Simulation summary

When Pb6SSeTe4 (Cm) is calculated with MACE-MPA-0 (machine-learned potential) (remark: without LO-TO splitting), the highest optical phonon frequency at Γ is 160 cm-1.

We ran HSE06 on CoWP$_2$ (P6$_3$/mmc) and found that its cell volume per atom is 12.9 Å3/atom.

When BaNiCl6 (R-3m) (at 1 GPa) is calculated with M06-SX, the strong-absorption onset (α = 10 μm⁻¹) is 2.075 eV, the reflectivity R(λ = 589 nm) is 33.30 %, the refractive index at 589 nm is 3.626, the k at 589 nm is 0.586, the refractive index at 193 nm is 1.237 and the k at 193 nm is 0.358.

Experimentally, BaMoO3 (Pm-3m) has a shear modulus of 94 GPa (cubic perovskite). When cubic perovskite BaMoO$_3$ is calculated with PBEsol, the electronic density of states near the Fermi level (within about 0.2 eV) is 0.366 states/eV per atom, the G$_H$ is 96.12 GPa, the Young's modulus (Voigt–Reuss–Hill average) is 248.2 GPa, the elastic modulus C$_{11}$ is 341.9 GPa, the elastic modulus C$_{12}$ is 126.3 GPa and the elastic modulus C$_{44}$ is 89.05 GPa.

When Sc4Po3Te (Pm-3m) is calculated with HSE06, the electronic density of states near the Fermi level (within about 0.2 eV) is 0.821 states/eV per atom, the G$_H$ is 19.61 GPa, the Young's modulus (Voigt–Reuss–Hill average) is 53.28 GPa, the elastic modulus C$_{11}$ is 152.7 GPa, the elastic modulus C$_{12}$ is 17.86 GPa and the elastic modulus C$_{44}$ is 5.62 GPa.

When C$_8$H$_{10}$ (P2$_1$/c) is calculated with OFR2, the conduction-band effective mass is 2.34 mₑ.

We ran HSE06 on SrAl$_2$S$_4$ (I422) and found that its calculated min. direct gap is 5.031 eV, its G$_H$ is 23.49 GPa, its Young's modulus (Voigt–Reuss–Hill average) is 58.27 GPa, its elastic modulus C$_{11}$ is 55.52 GPa, its elastic modulus C$_{12}$ is 22.51 GPa and its elastic modulus C$_{13}$ is 17.83 GPa.

When SnReSe4 (C2/m) is calculated with HSE06, the electronic density of states near the Fermi level (within about 0.2 eV) is 0.241 states/eV per atom, the spin polarization around the Fermi energy is 39.71 % and the maximum site-projected spin moment is 2.080 μB.

When BaRu$_2$Ge$_2$ (Fddd) ((010) in-plane biaxial strain of +3%, no out-of-plane cell relaxation) is calculated with PBEsol, the electronic density of states near the Fermi level (within about 0.2 eV) is 0.303 states/eV per atom, the E$_{strained}$ − E$_{unstrained}$ is 25.48 meV/atom and the average in-plane stress (σ$_{xx}$ + σ$_{yy}$)/2 (tensile > 0) is 6.143 GPa.

We ran MACE-MPA-0 (machine-learned potential) on TiNi$_2$Si$_6$ (P$\bar{3}$m1) ((0001) in-plane biaxial strain of -3%, no out-of-plane cell relaxation) and found that its E$_{strained}$ − E$_{unstrained}$ is 24.97 meV/atom and its average in-plane stress (σ$_{xx}$ + σ$_{yy}$)/2 (tensile > 0) is -9.519 GPa.

When Sr$_2$NiWO$_6$ (I4/m) ([001] axis strained uniaxially by -1%) is calculated with vdW-DF-cx (remark: doubtful), the direction-averaged hole mass m$_h$ (harmonic mean) is 0.718 mₑ.

When CrSn$_4$C$_5$ (P3m1) is calculated with r2SCAN, the electronic density of states near the Fermi level (within about 0.2 eV) is 0.123 states/eV per atom, the spin polarization around the Fermi energy is 89.39 % and the maximum site-projected spin moment is 2.363 μB.